Computed values

monoclinic ZrO2 (P21/c), C on O's site, charge +3, spin 1/2, on the O site with 3 Zr at a mean 2.09 Å, about C1 symmetry, nucleus: O with 1 C at 1.38 Å and 2 Zr at 2.21 to 2.23 Å, 1.38 Å from the atom with the most spin / r²SCAN on HSE06 geometries (remark: in a test radical the isotropic part was over 25% off the all-electron value) / isotropic ¹⁷O hyperfine coupling a -19.9 MHz / axial ¹⁷O hyperfine coupling b (A∥ = a + 2b) -17.7 MHz
silicon (Si), S_Si–C_Si pair, charge +1, spin 1/2, about C3v symmetry, nucleus: Si with 4 Si at 2.35 to 2.36 Å, 4.01 Å from the atom with the most spin, mean of 3 alike / HSE06 (remark: sensitive to the k-mesh; the isotropic part lacks core polarization) / isotropic ²⁹Si hyperfine coupling a 4.63 MHz / axial ²⁹Si hyperfine coupling b (A∥ = a + 2b) -0.37 MHz